Computed values

We ran DFT-LDA on V_Au^0 (12-fold site) in GaAgAu5 (P4/mmm, tetragonal) (28-atom host supercell) and found that its N(E) within ~0.4 eV of E_F is 0.310 states/eV per atom.
We ran HSE on Mn_Ir (next to 6 Al, 2 Ir and 3 Ta) in AlIrTa (P-62m, hexagonal) (1-in-9 replacement) and found that its N(E) within ~0.4 eV of E_F is 0.251 states/eV per atom.
When Ru_Ti (6-fold site) in TiO (P-62m, hexagonal) (1-in-18 replacement) is calculated with r2SCAN+rVV10, the N(E) within ~0.4 eV of E_F is 0.225 states/eV per atom.
When Ru substituting for In in φ-AgIn2 (I4/mcm) (25% Ru) is calculated with OFR2, the N(E) within ~0.4 eV of E_F is 0.552 states/eV per atom.
We ran r2SCAN+rVV10 on Ga2Ti2Y2B (C2/m, monoclinic) and found that its N(E) within ~0.4 eV of E_F is 0.802 states/eV per atom.
We ran MVS on Zn_Ni in BiNiAu (F-43m, cubic) (1-in-8 replacement) (remark: doubtful) and found that its N(E) within ~0.4 eV of E_F is 0.493 states/eV per atom.
We ran r²SCAN on C_N (next to 3 Ta and 3 Ti) in W2TaTi2N5 (P3m1, trigonal) (1-in-20 replacement) and found that its N(E) within ~0.4 eV of E_F is 0.408 states/eV per atom.
We ran HSE on Sc7Mg7PSe13 (R3, rhombohedral) and found that its N(E) within ~0.4 eV of E_F is 0.424 states/eV per atom.
When Sr substituting for K in KPtF6 (R-3m) (12.5% Sr) is calculated with HSEsol (remark: doubtful: the cells may be in different spin or electronic states, so their differences needn't come from the stated change), the N(E) within ~0.4 eV of E_F is 0.443 states/eV per atom.
We ran MS2 on Al4Mo3Ti5N4 (P3m1, trigonal) and found that its N(E) within ~0.4 eV of E_F is 0.534 states/eV per atom.
When V_C^0 (site 2 of 2) in Hf7C3 (R-3m, rhombohedral) (30-atom host supercell) is calculated with mTASK, the N(E) within ~0.4 eV of E_F is 0.503 states/eV per atom.
We ran GGA-PBEsol on Cu5Pt6As (Immm, orthorhombic) and found that its N(E) within ~0.4 eV of E_F is 0.483 states/eV per atom, its G_Hill is 66.29 GPa, its E_VRH is 180.7 GPa, its Poisson's ratio (Hill) is 0.363, its v_L (polycrystal) is 4.388 km s⁻¹ and its polycrystalline transverse sound velocity is 2.037 km s⁻¹.